V4SiSe8 [F-43m] by r2SCAN meta-GGA → root-mean-square displacement of V along one axis at 0 K 0.044 Å, root-mean-square displacement of Si along one axis at 0 K 0.047 Å, root-mean-square displacement of Se along one axis at 0 K 0.041 Å
P2 Pd1 Rb2 [Cmcm, orthorhombic] by r2SCAN+rVV10 → root-mean-square displacement of Rb along one axis at 0 K 0.055 Å, root-mean-square displacement of Pd along one axis at 0 K 0.044 Å, root-mean-square displacement of P along one axis at 0 K 0.058 Å